{"compound": "ScAg₅As", "space_group": "P4/mmm", "method": "HSE06 hybrid DFT", "computed bandgap energy [eV]": 0.00}
{"compound": "Ba₄SbTe₂F", "space_group": "I4/mmm", "method": "PET-MAD-S 1.6+D3(BJ) (machine-learned potential)", "bulk modulus [GPa]": 28}
{"compound": "Fe13Ge3", "space_group": "Pm-3m", "system": "+1.5% uniaxial strain along [111]", "method": "DFT (PBEsol)", "density of states N(E) averaged over approximately E_F ± 0.4 eV [states/eV per atom]": 0.966, "degree of spin polarisation around E_F [%]": -4.49, "largest on-site spin moment [μ_B]": 2.488, "E(ε) − E(0) [meV/atom]": 2.522, "uniaxial stress (+ tensile, − compressive) [GPa]": 4.789}
{"compound": "PtFePdNi", "space_group": "P2/m", "method": "DFT (PBEsol)", "density of states N(E) averaged over approximately E_F ± 0.2 eV [states/eV per atom]": 0.977, "average Fermi velocity [10⁵ m/s]": 3.064, "degree of spin polarisation around E_F [%]": -62.26, "arithmetic mean of the Voigt and Reuss shear moduli [GPa]": 94.35, "modulus of elasticity (Hill average) [GPa]": 248.2, "largest on-site spin moment [μ_B]": 3.082}
{"compound": "K₂GeBr₆", "space_group": "I4/m", "method": "PBEsol+D3", "remark": "doubtful", "directionally averaged hole effective mass (harmonic mean) [m₀]": 1.784}
{"compound": "BaV3O8", "space_group": "P21/m", "method": "DFT (PBEsol)", "E_form [eV/atom]": -2.64}
{"compound": "ZrW₂VSi₄", "space_group": "C2/m", "method": "MVS", "computed bandgap energy [eV]": 0.00}
{"compound": "Y₄AlBi₅", "space_group": "I4/m", "method": "HSE06 hybrid DFT", "density of states N(E) averaged over approximately E_F ± 0.2 eV [states/eV per atom]": 0.275}
{"compound": "Ba₃SiAlSn₂", "space_group": "Imm2", "system": "using the Ba₃GaAlSn₂ cell parameters", "method": "DFT (PBEsol)", "bulk modulus [GPa]": 31}
{"compound": "NaAlO2", "space_group": "P63/mmc", "method": "DFT (PBEsol)", "remark": "doubtful", "directionally averaged hole effective mass (harmonic mean) [m₀]": 1.030}
{"compound": "CaAg₂C₂O₆", "space_group": "P3̄", "method": "r²SCAN+rVV10", "computed minimum direct band gap [eV]": 3.332}
{"compound": "Ti₆RuPd", "space_group": "Pm3̄", "method": "r2SCAN meta-GGA", "E_form [eV/atom]": -0.31}
{"compound": "HfNiC₂", "space_group": "P4/nmm", "method": "r2SCAN meta-GGA", "second-order elastic constant C33 [GPa]": 546.3, "second-order elastic constant C44 [GPa]": 76.37, "polycrystalline Poisson's ratio ν (Hill average)": 0.293, "polycrystalline longitudinal sound velocity [km/s]": 6.142, "aggregate shear-wave velocity V_S [km/s]": 3.323, "Debye temperature (elastic) [K]": 511.8}
{"compound": "Bi2Te3-type In2Te3", "space_group": "R-3m", "method": "r²SCAN+D3(BJ)", "density of states N(E) averaged over approximately E_F ± 0.2 eV [states/eV per atom]": 0.225, "total energy with respect to the F4̄3m structure [meV/atom]": -0.29}
{"compound": "Lu₆Ga₂N", "space_group": "Fm3̄m", "method": "DFT (PBEsol)", "mean atomic volume [Å3/atom]": 21.0}
{"compound": "C₁₀H₆N₄O₄", "space_group": "Fmmm", "method": "HISS", "computed minimum direct band gap [eV]": 3.434, "directionally averaged hole effective mass (harmonic mean) [m₀]": 1.760}
{"compound": "In4NPAs2", "space_group": "P3m1", "system": "at 2 GPa", "method": "HSE06 hybrid DFT", "density of states N(E) averaged over approximately E_F ± 0.2 eV [states/eV per atom]": 0.048}
{"compound": "Pt4Cu3Ag2", "space_group": "Imm2", "method": "PET-OMat-S (machine-learned potential)", "frequency of the lowest Γ-point optical mode (negative values denote imaginary frequencies) [cm^-1]": 68.93}
{"compound": "Ti3Ru4Pt2Al3", "space_group": "P-3m1", "method": "DFT (PBEsol)", "density [g/cm³]": 10.09, "average nearest-neighbor distance ⟨d_NN⟩ [Å]": 2.562, "a [Å]": 4.294, "c-axis lattice parameter [Å]": 10.49, "mean distance d_avg of the 8 nearest atoms from the Pt site [Å]": 2.668}
{"compound": "HfPtIn₅", "space_group": "P4/mmm", "method": "DFT (PBEsol)", "density of states N(E) averaged over approximately E_F ± 0.2 eV [states/eV per atom]": 0.426, "arithmetic mean of the Voigt and Reuss shear moduli [GPa]": 25.11, "modulus of elasticity (Hill average) [GPa]": 69.01, "second-order elastic constant C11 [GPa]": 132.2, "second-order elastic constant C12 [GPa]": 62.78, "second-order elastic constant C13 [GPa]": 75.28}
{"compound": "Al8N2P4SbAs", "space_group": "Amm2", "system": "-2.25% uniaxial strain along [001]", "method": "r2SCAN meta-GGA", "a [Å]": 7.704, "length of lattice vector b [Å]": 7.525, "c-axis lattice parameter [Å]": 10.14, "density [g/cm³]": 3.190, "average nearest-neighbor distance ⟨d_NN⟩ [Å]": 2.161, "shortest P–neighbor distance in the first coordination shell [Å]": 2.332}
{"compound": "Ag₂HgSiS₄", "space_group": "Pmn2₁", "system": "(001) in-plane biaxial strain of -3%", "method": "MACE-MPA-0 (machine-learned potential)", "mean atomic volume [Å3/atom]": 22.4}
{"compound": "LaNiO6I", "space_group": "P312", "method": "DFT (PBEsol)", "electron effective mass m* [m₀]": 0.92}
{"compound": "Hg₃STe₂", "space_group": "C2", "system": "C2 ordering, 38% unlike pairs", "method": "PBEsol+D3(BJ)", "remark": "doubtful: it relaxed to a cell whose proportions differ from the given one's by over 8%", "mean atomic volume [Å3/atom]": 25.5}